Calculations on Sn2In3RhSc3 [P31m] with DFT-LDA yield a density of states within about 0.4 eV of the Fermi energy of 0.487 states/eV per atom.
Calculations on a neutral vacancy on the Co sublattice (site 2 of 3) in Co5Fe11 [P4/mmm] (32 atoms per supercell) with DFT (PBEsol) yield a density of states within about 0.4 eV of the Fermi energy of 0.710 states/eV per atom, a near-E_F spin polarization of -5.28 %, a total magnetization of the cell of 70.46 μ_B and a largest atomic spin magnetic moment of 2.693 μ_B.